Calculated properties

PBEsol run on Cs5RbCl6 in P-3m1, (10-10) surface, 8.4 Å film finished: average nearest-neighbor distance = 3.194 angstrom, slab thickness d between the centres of the outermost atoms = 7.452 angstrom, minimum interatomic distance = 3.078 angstrom
PBEsol run on SrZn₂AsSb in P3m1, (11-20) slab, film thickness 4.3 Å finished: average nearest-neighbor distance = 2.623 angstrom, slab thickness d between the centres of the outermost atoms = 2.909 angstrom, minimum interatomic distance = 2.428 angstrom
PBEsol run on AgCuI₂ in P3m1, (11-20) slab, film thickness 10.8 Å finished: average nearest-neighbor distance = 2.587 angstrom, slab thickness d between the centres of the outermost atoms = 9.430 angstrom, minimum interatomic distance = 2.479 angstrom
r²SCAN+D3(BJ) run on CdTeMoO₆ in P-42₁m, 2D slab, 2-layer slab finished: average nearest-neighbor distance = 1.863 angstrom, vertical height h between the lowest and highest atoms = 16.86 angstrom, average interlayer spacing = 9.064 angstrom